Calculated properties

Crystal & Space group & Method & Result \\
\hline
Ca₂Au₄Zn₃Sn & P-4m2 & r²SCAN & total DOS at the Fermi energy calculated with SOC 0.39 per eV per atom \\
Hf₂Cu₇ & C2/m & r²SCAN & total DOS at the Fermi energy calculated with SOC 0.54 per eV per atom; binding energy per atom relative to free atoms (SOC included) 4.54 eV atom⁻¹ \\
Ti₄RuBi₂ & I4/mcm & r²SCAN & total DOS at the Fermi energy calculated with SOC 0.49 per eV per atom \\
Zr₂PdAu & Pmc2₁ & r²SCAN & total DOS at the Fermi energy calculated with SOC 0.93 per eV per atom \\
Hf₈Ni₂₁ & P-1 & r²SCAN & total DOS at the Fermi energy calculated with SOC 0.64 per eV per atom; binding energy per atom relative to free atoms (SOC included) 5.43 eV atom⁻¹ \\
K2HfOsO6 & Fm-3m & r²SCAN & total DOS at the Fermi energy calculated with SOC 0.32 per eV per atom; binding energy per atom relative to free atoms (SOC included) 5.50 eV atom⁻¹ \\
HfZn₂Al₅ & C2/m & r²SCAN & total DOS at the Fermi energy calculated with SOC 0.32 per eV per atom; binding energy per atom relative to free atoms (SOC included) 3.52 eV atom⁻¹ \\
WSi & P4/nmm & r²SCAN & total DOS at the Fermi energy calculated with SOC 0.18 per eV per atom; binding energy per atom relative to free atoms (SOC included) 6.34 eV atom⁻¹ \\